crystal & space group & system & functional & result \\
\hline
NaSr3TaO6(01-12) surface & R-3c, No. 167 & top layer a half-occupied layer of NaSr, then O, from the bulk band edges & DFT-HSE06 & CBM depth below vacuum -1.58 eV \\
Gd0.25Y0.75VO4 & I41/amd & random alloy & DFT-HSE06 & calculated band-gap energy 4.50 eV \\